* pristine (100) surface of TiN, bis(acetylacetonato)dicarbonylruthenium adsorbed on a full inhibitor layer of butanethiol (bound by BuSH → C4H9S* + ½ H2; 5.6 per nm²), slab cell with a surface area of 1.78 nm²: rev-vdW-DF2//r²SCAN+rVV10 (remark: not checked against measurements; the reference layer relaxed to a lower form) molecular ΔE_ads (negative for binding) -0.40 eV
* a-HfO₂ with a surface OH coverage of 6.7 per nm², trimethylgallium adsorbed on a full inhibitor layer of aniline (bound by aniline + OH* → C6H6N* + H2O; 4.2 per nm²), slab cell with a surface area of 1.19 nm²: ωB97M-V//r²SCAN+rVV10 (remark: not checked against measurements; one patch of a glass that a learned potential made) molecular ΔE_ads (negative for binding) -0.63 eV
* a-SiO₂ with a surface OH coverage of 4.1 per nm², GaCl3 adsorbed on a full inhibitor layer of (dimethylamino)trimethylsilane (bound by SiMe3(NMe2) + H* → SiC3H9* + C2H7N; 2.8 per nm²), slab cell with a surface area of 1.45 nm²: r²SCAN+rVV10 (remark: not checked against measurements; one patch of a glass that a learned potential made; the slab has a lower form) molecular ΔE_ads (negative for binding) -0.68 eV